Computed values

With r2SCAN meta-GGA, we obtain for a substitutional Si impurity at the O site in monoclinic Ga₂O₃ (4i site, CN = 3 (Ga), mean d = 1.87 Å) a distance from the Si atom to its nearest neighbour, O (charge +4) of 1.67 Å, a displacement of the Si atom from the lattice site (charge +4) of 2.42 Å, a distance from the Si atom to its nearest neighbour, O (charge +2) of 1.72 Å, a displacement of the Si atom from the lattice site (charge +2) of 1.58 Å, a distance from the Si atom to its nearest neighbour, O (charge 0) of 1.80 Å and a displacement of the Si atom from the lattice site (charge 0) of 0.64 Å.

Calculations on a substitutional Si impurity at the O site in monoclinic ZrO₂ (P2₁/c) (substitutional on Wyckoff letter e (multiplicity 4), CN(Zr) = 3, CN(O) = 1, overall mean neighbour distance 2.21 Å) with HSE06 hybrid DFT yield a distance from the Si atom to its nearest neighbour, O (charge +6) of 1.61 Å, a displacement of the Si atom from the lattice site (charge +6) of 2.52 Å, a distance from the Si atom to its nearest neighbour, O (charge +4) of 1.66 Å, a displacement of the Si atom from the lattice site (charge +4) of 1.36 Å, a distance from the Si atom to its nearest neighbour, O (charge +2) of 1.71 Å and a displacement of the Si atom from the lattice site (charge +2) of 1.39 Å.